rev-vdW-DF2 gives Pd5Al3 (Pbam, No. 55) (remark: not checked against measurements; counts from a falsely ferromagnetic state of an element) a Gibbs energy of formation, harmonic approximation, 200 °C of -0.844 eV per atom, a Gibbs energy of formation, harmonic approximation, 300 °C of -0.844 eV per atom and a Gibbs energy of formation, harmonic approximation, 400 °C of -0.844 eV per atom. rev-vdW-DF2 gives VZn3 (Pm-3m) (remark: not checked against measurements) a Gibbs energy of formation, harmonic approximation, 200 °C of -0.010 eV per atom, a Gibbs energy of formation, harmonic approximation, 300 °C of -0.001 eV per atom and a Gibbs energy of formation, harmonic approximation, 400 °C of 0.008 eV per atom. RPBE//rev-vdW-DF2 gives Zr3O (R-3c, No. 167) (remark: not checked against measurements) a Gibbs free energy of formation at 200 °C from solid Zr and O2 gas at 1 bar (harmonic approximation) of -1.151 eV per atom, a Gibbs free energy of formation at 300 °C from solid Zr and O2 gas at 1 bar (harmonic approximation) of -1.123 eV per atom and a Gibbs free energy of formation at 400 °C from solid Zr and O2 gas at 1 bar (harmonic approximation) of -1.095 eV per atom. r²SCAN+rVV10//rev-vdW-DF2 predicts that AlB2 (P6/mmm, No. 191) (remark: not checked against measurements) has a Gibbs energy of formation, harmonic approximation, 200 °C of -0.060 eV per atom, a Gibbs energy of formation, harmonic approximation, 300 °C of -0.060 eV per atom and a Gibbs energy of formation, harmonic approximation, 400 °C of -0.060 eV per atom. optB88-vdW//rev-vdW-DF2 predicts that VCl4 (P2_1/c, No. 14) (remark: not checked against measurements; open d shells are described poorly without a U) has a Gibbs free energy of formation at 200 °C from solid V and Cl2 gas at 1 bar (harmonic approximation) of -1.099 eV per atom, a Gibbs free energy of formation at 300 °C from solid V and Cl2 gas at 1 bar (harmonic approximation) of -1.045 eV per atom and a Gibbs free energy of formation at 400 °C from solid V and Cl2 gas at 1 bar (harmonic approximation) of -0.992 eV per atom. optB88-vdW//rev-vdW-DF2 gives Hf3P (P4_2/n, No. 86) (remark: not checked against measurements) a harmonic Gibbs free energy of formation at 200 °C from solid Hf and black phosphorus of -0.760 eV per atom, a harmonic Gibbs free energy of formation at 300 °C from solid Hf and black phosphorus of -0.757 eV per atom and a harmonic Gibbs free energy of formation at 400 °C from solid Hf and black phosphorus of -0.753 eV per atom. optB88-vdW//rev-vdW-DF2 predicts that Sc3P2 (Pnma, No. 62) (remark: not checked against measurements) has a harmonic Gibbs free energy of formation at 200 °C from solid Sc and black phosphorus of -1.344 eV per atom, a harmonic Gibbs free energy of formation at 300 °C from solid Sc and black phosphorus of -1.340 eV per atom and a harmonic Gibbs free energy of formation at 400 °C from solid Sc and black phosphorus of -1.335 eV per atom. r²SCAN+rVV10//rev-vdW-DF2 predicts that Pt2Al (Pnma, No. 62) (remark: not checked against measurements) has a Gibbs energy of formation, harmonic approximation, 200 °C of -0.881 eV per atom, a Gibbs energy of formation, harmonic approximation, 300 °C of -0.880 eV per atom and a Gibbs energy of formation, harmonic approximation, 400 °C of -0.879 eV per atom. optB88-vdW//rev-vdW-DF2 predicts that tetragonal Mo2B (I4/mcm) (remark: not checked against measurements) has a Gibbs energy of formation, harmonic approximation, 200 °C of -0.300 eV per atom, a Gibbs energy of formation, harmonic approximation, 300 °C of -0.302 eV per atom and a Gibbs energy of formation, harmonic approximation, 400 °C of -0.304 eV per atom. r²SCAN+rVV10//rev-vdW-DF2 gives WOCl3 (P42/mnm) (remark: not checked against measurements; has imaginary modes) a harmonic ΔG_f(200 °C) with respect to W(s), O2(g, 1 bar) and Cl2(g, 1 bar) of -1.155 eV per atom, a harmonic ΔG_f(300 °C) with respect to W(s), O2(g, 1 bar) and Cl2(g, 1 bar) of -1.091 eV per atom and a harmonic ΔG_f(400 °C) with respect to W(s), O2(g, 1 bar) and Cl2(g, 1 bar) of -1.027 eV per atom. r²SCAN+rVV10//rev-vdW-DF2 gives Ti2P (P-62m, No. 189) (remark: not checked against measurements) a harmonic Gibbs free energy of formation at 200 °C from solid Ti and black phosphorus of -1.165 eV per atom, a harmonic Gibbs free energy of formation at 300 °C from solid Ti and black phosphorus of -1.160 eV per atom and a harmonic Gibbs free energy of formation at 400 °C from solid Ti and black phosphorus of -1.155 eV per atom. optB88-vdW//rev-vdW-DF2 gives Zr5Al3 (I4/mcm, No. 140) (remark: not checked against measurements) a Gibbs energy of formation, harmonic approximation, 200 °C of -0.364 eV per atom, a Gibbs energy of formation, harmonic approximation, 300 °C of -0.361 eV per atom and a Gibbs energy of formation, harmonic approximation, 400 °C of -0.358 eV per atom.